Calculated properties

According to HSE, a neutral Rh antisite on the Ga site in GaZnPdRh (P4mm, #99) (32-atom cell, from the pure elements) (remark: doubtful: it includes the strain energy of another functional's geometry) has a formation energy of 1.75 eV. According to GGA-PBEsol, a neutral Cu-on-Se antisite (next to 2 Cu and 2 Pd) in PdCu2Se4 (Imma) (28-atom cell, from the pure elements) has a formation energy of 1.66 eV. According to r²SCAN, the neutral Ni vacancy in Ni<sub>3</sub>Sc<sub>2</sub>Si (P6<sub>3</sub>/mmc, #194) (36-atom cell, from the pure elements) has a formation energy of 2.49 eV. According to GGA-PBEsol, the neutral Al vacancy in Ti<sub>3</sub>Al (trititanium aluminide) (P6<sub>3</sub>/mmc, #194) (24-atom cell, Al-rich) has a formation energy of 3.91 eV.